{"formula": "HF-dosed-and-adsorbed Si(100)(2×1)-H (one H atop each dimer atom, 2.5 HF taken up per nm²)", "case": "1.18 nm² cell", "xc": "HSE06//r²SCAN+rVV10", "remark": "a rebuilt layer, which a real surface needn't reach; r2SCAN+rVV10 missed its lab check on level shifts", "shift of the vacuum level from the unmodified surface (against the potential deep in the slab) [eV]": 0.41}
{"formula": "HfSSe/GaSe (top/bottom) heterobilayer, AbbA BcA, HfSSe layer sequence S-Hf-Se from below", "case": "sites lettered from the bottom, anions in capitals, strained to a common lattice", "xc": "HSE06 on r²SCAN+rVV10 geometries", "remark": "not checked against measurements", "calculated band gap [eV]": 1.48}
{"formula": "initially bare ZrN(100) after substitution of 7.2 N per nm², each by 3 F", "case": "removal of one surface atom as NF3(g), 0.84 nm² cell", "xc": "rev-vdW-DF2//r²SCAN+rVV10", "remark": "not checked against measurements; a rebuilt layer, which a real surface needn't reach; an upper bound", "removal energy (at the easiest site found, with any ligands taken from the surface) [eV]": 17.51}
{"formula": "tetragonal (P42/nmc) HfO2 with Ba on 6.25% of the cation sites and Ta on 12.5% of the cation sites", "case": "stress-free, one quasi-random Hf26Ta4Ba2O64 cell", "xc": "r²SCAN+rVV10", "remark": "the tetragonal cell is distorted, and is tetragonal only on average", "effective coordination number of O": 3.1, "mean bond length of O [Å]": 2.112}
{"formula": "AlN(10-10) with 1 ML OH atop surface Al and 1 ML H atop surface N (one per site)", "case": "band of the O-H stretch of hydrogen-bonded OH bonded to Al and Hf (one mode per cell) at the reacting site after the step O-H* + HfCl4 → O-HfCl3* + HCl, 0.9 nm² cell", "xc": "PBEsol", "remark": "the product may have lower forms", "mean length of the stretching bonds [Å]": 1.000}
{"formula": "fluorinated monoclinic HfO2(001), with 7.6 bridging F per nm²", "case": "N atom (bonded to 2 C and Si, and to Hf of the surface) of intact adsorbed SiMe2(NMe2)2, coverage 0.95 per nm²", "xc": "r²SCAN ΔSCF on r²SCAN+rVV10 geometries", "remark": "its lab check passed, but had no case like this; one of several forms of this termination; the surface is metastable, as it has a lower form", "core-level N 1s binding energy (from the vacuum level of the adsorbate-free surface, calibrated to one measured line) [eV]": 404.62}
{"formula": "the reaction Si2H6* → 2 SiH3* on Ru/Si-terminated CsCl-type RuSi(110) precovered with 7.2 Cl per nm²", "case": "0.97 nm² cell", "xc": "optB88-vdW//rev-vdW-DF2", "remark": "the same calculation in rev-vdW-DF2 missed its lab check on clean surfaces' barriers; the surface itself rearranges; the layer rearranges into a higher form than its reference, and a lower one may exist; any barrier to entering the layer is left out", "energy of the transition state relative to the gas-phase reactant [eV]": -0.99}
{"formula": "the gas-phase protolysis Pt(CH3O)(CH3)2Cp + CH3OH → Pt(CH3O)2(CH3)Cp + CH4", "xc": "transition-state theory with Eckart tunneling on ωB97M-V//ωB97X-D3(BJ)", "remark": "this method missed its lab check on rates; part of the path wasn't followed, so the barrier may be higher", "log10 of the rate constant in cm³ molecule⁻¹ s⁻¹ (100 °C, high-pressure limit)": -37.4, "log10 of the rate constant in cm³ molecule⁻¹ s⁻¹ (200 °C, high-pressure limit)": -32.6, "log10 of the rate constant in cm³ molecule⁻¹ s⁻¹ (300 °C, high-pressure limit)": -29.5, "log10 of the rate constant in cm³ molecule⁻¹ s⁻¹ (400 °C, high-pressure limit)": -27.2}
{"formula": "orthorhombic Hf0.5Zr0.5O2(100)/amorphous SiO2 stack", "case": "O atom (bonded to 1 Zr at 1.91 Å and 1 Hf at 1.95 Å with an angle of 154°; 2.2 Å from the defect's centre; 0.8 Å into the orthorhombic Hf0.5Zr0.5O2 from the interface) at an O vacancy (charge +2; 3.0 Å into the orthorhombic Hf0.5Zr0.5O2 from the interface) in a stack", "xc": "r²SCAN ΔSCF on HSE06 geometries", "remark": "atoms' shifts narrowly missed their lab check; one small model of the interface; the alloy is an ordered stand-in", "core-level O 1s binding-energy shift (relative to the mean line inside the orthorhombic Hf0.5Zr0.5O2 without the defect) [eV]": -0.15}
{"formula": "clean (111)A surface of GaAs with 2×2 reconstruction", "case": "reaction Al(CH3)3(g) → Al(CH3)2* + CH3* (dissociative adsorption; Al(CH3)2 goes to the As atom and CH3 to the Ga atom) at two bonded surface atoms (bare Ga and bare As), 1.66 nm² cell", "xc": "ωB97M-V//r²SCAN+rVV10", "remark": "not checked against measurements", "adsorption energy before reaction (negative if bound) [eV]": -0.87, "reaction energy (from the separated reactants to the product) [eV]": -1.34}
{"formula": "β-Ga2O3", "sg": "C2/m", "case": "Pb on Ga's site, charge 0, spin 1/2, on the Ga site with 6 O at a mean 2.00 Å, about Cs symmetry", "xc": "PBEsol on HSE06 geometries", "remark": "this charge is never the stable one", "net spin on all the Ga atoms [electrons]": 0.06, "net spin on all the O atoms [electrons]": 0.70, "net spin on all the Pb atoms [electrons]": 0.24}
{"formula": "Mn adatom at a close-packed V(110) step", "xc": "RPBE", "remark": "the same calculation in r2SCAN+rVV10 missed its lab check on barriers; functionals disagree on its spin", "hopping barrier on the upper terrace [eV]": 0.165, "hopping barrier along the step's foot [eV]": 0.214, "barrier for descending the step by a hop, from its upper edge [eV]": 0.527, "Ehrlich-Schwoebel barrier by a hop (descent saddle less terrace saddle) [eV]": 0.868, "barrier for descending the step by exchange, from its upper edge [eV]": 0.053, "Ehrlich-Schwoebel barrier by exchange (descent saddle less terrace saddle) [eV]": 0.394}